DFT results

compound; symmetry; case; theory; remark; result
FeMn₂BaSi₂O₉; C2; at 300 K; r2SCAN+U; -; "median v_g of heat-carrying phonons along the direction of lowest κ 2.5 km/s; median τ of heat-carrying phonons along the direction of lowest κ 12 ps"
K₂ZnCr₄O₁₄·2H₂O; P-1; holes; r2SCAN + SOC; The holes are so heavy that they may hop rather than move in bands, which the calculation assumes; "Seebeck coefficient at 900 K and a carrier concentration of 1e+18 cm⁻³ 842 μV K⁻¹; Seebeck coefficient at 900 K and a carrier concentration of 1e+19 cm⁻³ 643 μV K⁻¹; Seebeck coefficient at 900 K and a carrier concentration of 1e+20 cm⁻³ 445 μV K⁻¹; Seebeck coefficient at 900 K and a carrier concentration of 1e+21 cm⁻³ 246 μV K⁻¹"